First-principles data

Formula, Space group, System, Theory, Remark, Result
HfFe2Al, P4/mmm, "neutral antisite Hf on the Al sublattice, 32-atom cell", PBEsol+DMFT, -, maximum dynamically screened moment of a d shell in the paramagnetic state 0.454 Bohr magnetons; maximum equal-time d-shell moment 1.710 Bohr magnetons
majindeite (Mg2Mo3O8), -, "Ge substitutional on O (next to 2 Mg and 2 Mo), 1 in 16", PBEsol, doubtful: the cell's symmetry or starting geometry may have kept it from a lower structure, a 5.734 Å; cell parameter along the c axis 10.48 Å; mean dopant-site bond length (CN = 4) 2.051 Å; relative change in mean atomic volume 1.305 %
SrAu2AgZn2, P-3m1, -, PBEsol, -, volume 20.0 A^3/atom
RbCrI3(100), C2/m, 6.8 Å film, r2SCAN+rVV10, -, magnetic moment 0.80 Bohr magnetons per atom
Pt3Au2, -, "slab model of the (0001) surface, about 12 Å thick ({111} on the underlying cubic axes), with Cu for the outermost Pt", r2SCAN, -, average DOS within approximately ±0.2 eV of the Fermi level 0.353 states/eV per atom
In3GaTe3S, P1, -, r2SCAN, -, computed band-gap energy 0.00 eV
TiSiC2(110), Pmc2_1, 11.4 Å film, WC, -, computed minimum direct energy gap 0.764 eV
RuNiCu, P3m1, "neutral vacant Ni site, 27-atom cell, from the pure elements", HSE06, doubtful: it includes the strain energy of another functional's geometry, E_form 1.55 eV
TaNb2W2Mo, Amm2, "neutral vacant Mo site, 24-atom cell, from the pure elements", PBEsol, -, E_form 3.79 eV
fergusonite lutetium tantalate, C2/c, "Mn substitutional on Lu, 1 in 4", MS-B86bl, -, M_tot per cell 4 Bohr magnetons; largest on-site spin moment 3.691 Bohr magnetons
MnPt2Cu6, C2/m, "(001) surface, 11.1 Å film", HSEsol, not the ground state, vacuum work function 4.90 eV
FeRu3Co2Ni2, Fmm2, -, HSE06, doubtful: it includes the strain energy of another functional's geometry, heat of formation 0.11 eV per atom
In2GaSb3, C2/m, -, PBEsol, -, heat of formation 0.00 eV per atom
In4Ga3AlN8, Cmm2, "Pb substitutional on In (site 3 of 3), 1 in 8", vdW-DF3-opt1, doubtful: it includes the strain energy of another functional's geometry, substitutional energy 2.02 eV
Hf18Zr6N11F, Cm, -, optB88-vdW, -, average DOS within approximately ±0.4 eV of the Fermi level 0.656 states/eV per atom
ZrNbTi6Si8, P2/m, "neutral Ti vacancy (site 4 of 4), 32-atom cell", TM, -, average DOS within approximately ±0.4 eV of the Fermi level 0.606 states/eV per atom
TlSe-type thallium indium ditelluride, -, -, LDA, doubtful: it includes the strain energy of another functional's geometry, heat of formation -0.34 eV per atom
rock-salt GaTe, Fm-3m, "B substituting for Te, 3.7% B", r2SCAN-L, -, average DOS within approximately ±0.4 eV of the Fermi level 0.382 states/eV per atom
Ba2Zn2SeS3, Pm, -, MACE-MPA-0 (machine-learned potential), -, bulk modulus B 22 GPa
La4YGa5, P4/mmm, "(110) surface, 5.2 Å film", AM05, doubtful, average DOS within approximately ±0.2 eV of the Fermi level 0.754 states/eV per atom
Zr2Co2Al, P4/mbm, -, SOGGA, -, average DOS within approximately ±0.2 eV of the Fermi level 0.989 states/eV per atom
Mg5ZnGa4(110), P4/mmm, 4.7 Å film, HSE06, doubtful, vacuum work function 3.96 eV
GaAl7N4P4, Cm, "neutral P vacancy (site 4 of 4), 48-atom cell, from the pure elements", LDA, doubtful: it includes the strain energy of another functional's geometry, E_form 1.87 eV
Hg2GeSe4, I-4, "neutral vacant Ge site, 35-atom cell", r2SCAN, -, mean outward displacement of first-shell atoms from the defect site -0.475 Å; maximum host-atom displacement Δr_max 1.305 Å
W2CoPt(100), I4/mmm, 7.5 Å film, r2SCAN, -, average DOS within approximately ±0.2 eV of the Fermi level 0.820 states/eV per atom
AgNCO, P2_1/m, "Bi substitutional on C, 1 in 8", LDA, -, M_tot per cell 0.999 Bohr magnetons; largest on-site spin moment 0.420 Bohr magnetons
Fe3Ga2, R-3m, "(10-11) surface, 16.7 Å film", r2SCAN, -, magnetic moment 1.40 Bohr magnetons per atom
antimony telluride (Sb2Te3), -, "S substitutional on Te (3-fold site) in a sheet, 1 in 36", r2SCAN, doubtful, electron affinity χ 4.31 eV
Nb3WC4, Fmm2, -, r2SCAN, -, mass per unit volume 9.398 g/cm³; avg. NN distance rNN 2.217 Å; a 5.719 Å; b 6.039 Å; cell parameter along the c axis 10.45 Å; mean nearest-neighbour (NN) distance of tungsten for a coordination number of 6 2.223 Å
CaBSi, P-6m2, -, WC, -, average DOS within approximately ±0.2 eV of the Fermi level 0.341 states/eV per atom; mean Fermi velocity ⟨vF⟩ 6.023 10⁵ m/s
D019 WIr3, -, "Rh substitutional on Ir, 1 in 18", HSEsol, -, average DOS within approximately ±0.4 eV of the Fermi level 0.428 states/eV per atom
Y2CuGa(110), Fm-3m, 9.9 Å film, mBEEF, doubtful: it includes the strain energy of another functional's geometry, specific surface energy 1.09 J/m^2